{"compound": "gas-phase reaction cyclo[CH(CH(CH3)2)CH2CH2CH(CH3)CH2CH2] → cyclo[CH(CH3)CH2CH2CHCH2CH2] + CH3CHCH3", "method": "ωB97M(2)//PBE0-D3(BJ)", "remark": "not checked against measurements", "reaction enthalpy at 298 K [kJ/mol]": 355.7}
{"compound": "4-layer stack of MoSi2N4 in AbBcBbA BcCaCcB AbBcBbA BcCaCcB stacking", "system": "atomic planes listed from the bottom, A/B/C for anions and a/b/c for cations", "method": "r²SCAN+rVV10", "remark": "not checked against measurements", "interlayer binding energy (per interface) [meV/Å²]": 26.80, "electrostatic potential step (vacuum above minus below) [mV]": 130.2, "out-of-plane 2D polarization (positive upward) [pC/m]": 1.153}
{"compound": "native copper oxide modeled as Cu2O(100) with 5.6 bridging OH nm⁻²", "system": "reaction C2H5O* + H2 → EtOH + H* at a full inhibitor layer of ethanol (bound by EtOH + OH* → C2H5O* + H2O; 5.6 per nm²), 1.43 nm² of surface per supercell", "method": "optB88-vdW//r²SCAN+rVV10", "remark": "r2SCAN+rVV10 missed its lab check on layers' densities and losses", "activation barrier (from the adsorbed state) [eV]": 1.26, "transition-state energy (relative to the separated reactants) [eV]": 1.20, "reaction energy (from the separated reactants to the separated products) [eV]": 0.46}
{"compound": "nickel monoaluminide", "space_group": "Pm-3m, No. 221", "system": "substitutional Cu on the Al sublattice at an anti-phase boundary on (110), R = 1/2[1-11], after in-plane sliding away from the ideal structure", "method": "RPBE on r²SCAN geometries", "remark": "not checked against measurements", "segregation energy (on the site nearest the fault plane, negative if bound) [eV]": -0.106}
{"compound": "amorphous Si3N4 film surface with NH2 and NH site densities of 4.3 and 4.3 nm⁻², respectively", "system": "reaction [C5H7O2]* + Mo(C6H6)2 → [C5H7O2]Mo(C6H6)* + C6H6 at a full inhibitor layer of acetylacetone (enol) (bound by Hacac + NH2* → C5H7O2* + NH3; 3.4 per nm²), supercell area 1.16 nm², p_gas = 10 Pa", "method": "transition-state theory on rev-vdW-DF2//r²SCAN+rVV10", "remark": "not checked against measurements; from a constrained structure, not a true saddle; its edge-sharing tetrahedra may be unusually reactive; one patch of a glass that a learned potential made; the slab has a lower form; the top may be a constrained point on the way into the layer; with estimated vibrations", "log10 of the reverse rate constant in s⁻¹ (250 °C)": 8.7}
{"compound": "4H-SiC(0001), with one H on each top Si atom, after adsorbing 6.1 H per nm²", "system": "reaction H(g) → H(surface), periodic surface cell, 0.98 nm² in area", "method": "HSE06//r²SCAN+rVV10", "remark": "r2SCAN+rVV10 missed its lab check on metals; a rebuilt layer, which a real surface needn't reach; on the hexagonally stacked one of this polytype's two terraces", "mean reaction energy (from zero up to this coverage) [eV]": -2.08}
{"compound": "hydroxylated (0001) surface of wurtzite ZnO with 5.6 bridging OH groups per nm²", "system": "reaction aniline → NHPh* + H* (by N-H scission), supercell area 1.08 nm², p_gas = 10 Pa", "method": "transition-state theory on r²SCAN+rVV10", "remark": "this method missed its lab check on sticking probabilities; includes a rearrangement of the surface; the polar slab has an unscreened field", "log10 of the prefactor of the reaction from the adsorbed state in s⁻¹ (250 °C)": 13.1, "log10 of the rate constant of the reaction from the adsorbed state in s⁻¹ (250 °C)": 10.5}
{"compound": "H-covered 4H-SiC(000-1)", "system": "neutral S atom on C's site, 0.98 nm² cell", "method": "r²SCAN+rVV10", "remark": "this method missed its lab check; a state is metallic, and so sensitive to the k-mesh", "segregation energy from the fifth atomic layer to the top atomic layer, with that site's H gone to the gas as ½ H2 (negative if favourable) [eV]": -2.40}
{"compound": "alpha-quartz silicon(IV) oxide", "space_group": "P3_221, No. 154", "system": "Cd-on-Si substitution (Cd_Si), ground-state structure at each charge state q", "method": "HSEsol", "remark": "not checked against measurements", "lowest principal value of the elastic dipole (positive if it expands the crystal) (charge -2, Fermi level at the valence band top) [eV]": 0.3, "middle principal value of the elastic dipole (positive if it expands the crystal) (charge -2, Fermi level at the valence band top) [eV]": 1.7, "highest principal value of the elastic dipole (positive if it expands the crystal) (charge -2, Fermi level at the valence band top) [eV]": 10.3}
{"compound": "bare Ru(0001)", "system": "reaction Ta(NMe2)5 → Ta(NMe2)4* + NMe2* (Ta(NMe2)5 = pentakis(dimethylamido)tantalum) at a full inhibitor layer of (dimethylamino)trimethylsilane (bound by SiMe3(NMe2) → SiC5H14N* + ½ H2; 1.9 per nm²), 1.57 nm² cell, gas at 10 Pa", "method": "transition-state theory on rev-vdW-DF2//r²SCAN+rVV10", "remark": "not checked against measurements; the inhibitors move aside, over an unknown barrier; with estimated vibrations", "log10 of the rate constant of the reaction from the adsorbed state in s⁻¹ (250 °C)": -15.6}
{"compound": "LuNiGe3 (lutetium nickel germanide)", "space_group": "Cmmm, No. 65", "system": "r2SCAN-relaxed structure, c < a < b", "method": "LAK", "ballistic conductance per area (across the (001) plane) [×10¹⁵ S/m²]": 0.428, "ballistic conductance per area (across the (100) plane) [×10¹⁵ S/m²]": 0.449, "ballistic conductance per area (across the (010) plane) [×10¹⁵ S/m²]": 0.196, "ballistic conductance per area (across the (110) plane) [×10¹⁵ S/m²]": 0.442, "ballistic conductance per area (across the (101) plane) [×10¹⁵ S/m²]": 0.407, "ballistic conductance per area (across the (011) plane) [×10¹⁵ S/m²]": 0.422}
{"compound": "amorphous InGaZnO4", "system": "O atom (bonded to 1 In, 1 Ga and 1 Zn; 2.98 Å from the defect) at an O vacancy holding one H (charge +1; as H on metal; the missing O was bonded to 1 In, 1 Ga and 1 Zn; nearest metals Zn at 2.0 Å, Ga at 2.0 Å, In at 2.5 Å, Ga at 2.7 Å and Ga at 3.1 Å)", "method": "LAK on r²SCAN geometries", "remark": "such values missed their lab check; a learned potential made the glass", "quadrupole coupling C_Q of ¹⁷O [MHz]": -3.50}
{"compound": "gas-phase reaction TiBr4 + H2O → TiBr3(OH) + HBr", "method": "transition-state theory on ωB97M-V//PBE0-D3(BJ)", "remark": "not checked against measurements; the barrier from the reactants' complex may be much higher", "log10 of the rate per molecule in s⁻¹ under 100 Pa of the co-reactant (200 °C)": -1.4, "log10 of the rate per molecule in s⁻¹ under 100 Pa of the co-reactant (300 °C)": -0.5, "log10 of the rate per molecule in s⁻¹ under 100 Pa of the co-reactant (400 °C)": 0.1}
{"compound": "Co segregant at the Ti-terminated Mo(110)/TiN(111) coincidence interface", "system": "0.98 nm² of interface per solute atom, surface cell ratio 14:13, relative rotation 0.8°, residual TiN strain 0.2% / -2.7%", "method": "DFT (r2SCAN)", "remark": "not checked against measurements; an idealized interface, with no sites tried inside the TiN", "free-surface segregation energy from a substitutional site in bulk Mo (negative if bound) (solute on the Mo fracture surface) [eV]": -0.49}
{"compound": "amorphous TiO2 with 4.1×10¹⁴ OH/cm²", "system": "reaction MoCl5 → MoCl4* + Cl* at a full inhibitor layer of butanethiol (bound by BuSH + OH* → C4H9S* + H2O; 2.7 per nm²), less one molecule per cell,, 1.46 nm² of surface per supercell", "method": "rev-vdW-DF2//r²SCAN+rVV10", "remark": "not checked against measurements; one patch of a glass that a learned potential made", "reaction energy (from the separated reactants to the adsorbed products) [eV]": -1.27}
{"compound": "a free-standing (100) film of 8 cation layers cut from tetragonal (P42/nmc) Hf0.5Zr0.5O2", "system": "indexed on a 3.6 × 3.6 × 5.2 Å cell, Hf and Zr in alternate planes, with 3 H2O taken up on each face per 37 Å² cell", "method": "one-shot HSE06 on r²SCAN+rVV10 orbitals and geometries", "remark": "the same calculation in r2SCAN+rVV10 missed its lab check; it may have no barrier to the lower form; rough, as the bare film leaves this phase; only metastable", "energy change from the bare film (per H2O taken up, negative if favorable) [eV]": -1.042}
{"compound": "gaseous GeClI", "system": "name: chloroiodogermylene", "method": "ωB97M-V//ωB97X-D3(BJ)", "remark": "not checked against measurements", "adiabatic ionization energy [eV]": 9.43, "adiabatic electron affinity [eV]": 1.69}
{"compound": "Ti + Cs system (two neutral atoms in free space)", "system": "lowest state identified, spin-unrestricted SCF", "method": "scalar-relativistic r²SCAN", "net number of unpaired spins (0.3 Å apart)": 1, "net number of unpaired spins (0.35 Å apart)": 3, "net number of unpaired spins (0.45 Å apart)": 3, "net number of unpaired spins (0.5 Å apart)": 3, "net number of unpaired spins (0.6 Å apart)": 3, "net number of unpaired spins (0.7 Å apart)": 1}
{"compound": "amorphous indium gallium zinc oxide with an atomic ratio of In:Ga:Zn = 5:1:3", "system": "defects: none", "method": "HSE06 on r²SCAN geometries", "remark": "such values missed their lab check; a learned potential made the glass", "mean size of the quadrupole coupling C_Q of ⁶⁷Zn (highest of 4 quenched samples) [MHz]": 22.5, "scatter (1σ) of the mean size of the quadrupole coupling C_Q of ⁶⁷Zn (over 4 quenched samples) [MHz]": 1.1, "mean size of the quadrupole coupling C_Q of ⁷¹Ga (mean over 4 quenched samples) [MHz]": 15.7, "mean size of the quadrupole coupling C_Q of ⁷¹Ga (lowest of 4 quenched samples) [MHz]": 14.9, "mean size of the quadrupole coupling C_Q of ⁷¹Ga (highest of 4 quenched samples) [MHz]": 17.5, "scatter (1σ) of the mean size of the quadrupole coupling C_Q of ⁷¹Ga (over 4 quenched samples) [MHz]": 1.2}
{"compound": "interstitial F in amorphous In-Ga oxide (In:Ga = 1:1)", "system": "at a site where it rests at charge -1 as a fluoride ion, with F bonded to Ga at 1.82 Å, In at 2.42 Å, Fermi level at the conduction band minimum, against ½F2", "method": "hybrid DFT (HSE06)", "remark": "a learned potential made the glass; not checked against measurements; one site in one model; includes a lasting rearrangement of the glass", "formation energy (charge -1) [eV]": -3.03}
{"compound": "Ta2AlC", "space_group": "P63/mmc", "system": "interstitial Cu", "method": "DFT (r2SCAN)", "remark": "not checked against measurements", "solution energy (against bulk Cu) [eV]": 0.70}
{"compound": "ordered In0.125Al0.875N", "space_group": "Cm, No. 8", "system": "Ag-on-Al substitution (Ag_Al), ordered compound, not a random alloy, Wyckoff site 2a, 4 × N at d_avg = 1.91 Å", "method": "hybrid DFT (HSE06)", "remark": "this charge state isn't settled", "distance from the Ag atom to its nearest neighbour, N (charge +1) [Å]": 2.15, "displacement of the Ag atom from the lattice site (charge +1) [Å]": 0.03, "distance from the Ag atom to its nearest neighbour, N (charge 0) [Å]": 2.14, "displacement of the Ag atom from the lattice site (charge 0) [Å]": 0.01, "distance from the Ag atom to its nearest neighbour, N (charge -2) [Å]": 2.26, "displacement of the Ag atom from the lattice site (charge -2) [Å]": 0.11}
{"compound": "an isolated pair of neutral Rb and W atoms", "system": "lowest electronic state found, relative to the separate atoms", "method": "scalar-relativistic MP2", "remark": "not checked against measurements; lacks spin-orbit coupling, which matters here", "interaction energy (1.1 Å apart) [eV]": 144.7, "interaction energy (1.2 Å apart) [eV]": 94.52, "interaction energy (1.3 Å apart) [eV]": 62.64, "interaction energy (1.4 Å apart) [eV]": 41.63, "interaction energy (1.5 Å apart) [eV]": 27.85, "interaction energy (1.6 Å apart) [eV]": 18.56}
{"compound": "CH3O(ads) on Cl-precovered Rh(111) with an Cl areal density of 6.0 × 10^14 cm⁻²", "system": "slab area 1.01 × 10⁻¹⁴ cm² per cell", "method": "rev-vdW-DF2", "net Bader charge on the adsorbate [e]": -0.37, "work function change on adsorption [eV]": -0.23, "highest harmonic wavenumber of the adsorbate [cm-1]": 3013}
{"compound": "gaseous Hf(NH2)", "system": "name: amidohafnium", "method": "CCSD(T)//ωB97X-D3(BJ)", "remark": "not checked against measurements", "vertical ionization energy [eV]": 6.40, "adiabatic ionization energy [eV]": 6.32}
{"compound": "the aqueous equilibrium [Ga(NH3)3(H2O)3]³⁺ ⇌ [Ga(NH3)3(OH)(H2O)2]²⁺ + H⁺", "method": "PBE0-D3(BJ)/SMD//B3LYP-D4 with 12 explicit outer waters", "remark": "the same calculation in ωB97M-V/SMD missed its lab check; the method's mean absolute error on like measurements is 2.2 log units", "pKa at 25 °C": 1.5}
{"compound": "Al2O3/GaN(0001) interface", "system": "Al atom (bonded to 4 O at 1.76 to 1.85 Å; 4.8 Å into the amorphous Al2O3 from the interface at the Ga face (0001) of GaN) in a stack", "method": "PBEsol ΔSCF on HSE06 geometries", "remark": "atoms' shifts narrowly missed their lab check; one small model of the interface; the glass has partly ordered; the frozen core made Al's shifts 12% off in test molecules", "core-level Al 2p binding-energy shift (relative to the mean line inside the amorphous Al2O3) [eV]": 0.37, "initial-state part of the Al 2p shift (relative to the mean line inside the amorphous Al2O3) [eV]": 0.33, "final-state (screening) part of the Al 2p shift (relative to the mean line inside the amorphous Al2O3) [eV]": 0.04}
{"compound": "gaseous SiH3(iBu)", "system": "name: isobutylsilane", "method": "CCSD(T)//ωB97X-D3(BJ)", "remark": "not checked against measurements", "vertical ionization energy [eV]": 10.67, "adiabatic ionization energy [eV]": 9.65}
{"compound": "elemental silicon", "space_group": "Fd-3m, No. 227", "system": "decohesion at a (111) layer of sulfur atoms substituting for silicon, 1 S per 4 primitive in-plane unit cells (planar density 1.95 × 10¹⁴ cm⁻²), electrically neutral cell, fracture plane between layers initially 2.36 Å apart", "method": "r²SCAN+rVV10 on r²SCAN geometries", "remark": "not checked against measurements", "change in the rigid work of separation per S atom (from the pure crystal's) [eV]": -0.51, "peak traction (in rigid separation, estimated at r2SCAN's peak opening) [GPa]": 23.3, "relative change in the peak traction (from the pure crystal's, estimated at r2SCAN's peak opening) [%]": 2.4}
{"compound": "substitutional Cu on the Te site in freestanding 2H-MoTe2 monolayer", "method": "rev-vdW-DF2", "most stable charge with Fermi level in mid gap [e]": 0.00}
{"compound": "a-GaZnO (Ga:Zn = 1:5)", "system": "Ga atom (bonded to 4 O at 1.79 to 1.86 Å), undefected host, quenched structure no. 1", "method": "r²SCAN with semicore states", "remark": "such values missed their lab check; a learned potential made the glass", "quadrupole coupling C_Q of ⁷¹Ga [MHz]": -7.1}
{"compound": "amorphous SiOCN with 11% H (modelled as Si40O40N18C10H14)", "system": "one NO molecule, at one cell's bottleneck, in a ring of 8 Si, 1 C, 2 N and 5 O atoms, centred 2.2 Å from the nearest atom of the undisturbed glass, closest contact O to H 2.24 Å", "method": "r²SCAN+rVV10", "remark": "the glass is a bond-switching model; the search can miss sites where the gas takes an electron or reacts; the top is approximate, as no saddle converged", "length of the hop over the barrier [Å]": 5.2, "largest net move of an atom of the glass in the hop over the barrier [Å]": 0.0, "barrier of that single hop from its shallower side (at coarser settings) [eV]": 0.34, "barrier of that single hop from its deeper side (at coarser settings) [eV]": 0.36}